First-principles data

Within r2SCAN+SOC, holes in BaIn2O4 [P21/c] is found to have a highest power factor over relaxation time (300 K) of 11 ×10¹⁰ W/(m K² s), a highest power factor over relaxation time (600 K) of 12 ×10¹⁰ W/(m K² s) and a highest power factor over relaxation time (900 K) of 12 ×10¹⁰ W/(m K² s).

Hole transport in monoclinic SrBiGaO₅ [C2/c, monoclinic] was studied in HSE06+SOC, where its Seebeck coefficient at 600 K (doping 1e+18 per cm³) equals 751 μV/K, its Seebeck coefficient at 600 K (doping 1e+19 per cm³) equals 552 μV/K, its Seebeck coefficient at 600 K (doping 1e+20 per cm³) equals 354 μV/K and its Seebeck coefficient at 600 K (doping 1e+21 per cm³) equals 162 μV/K.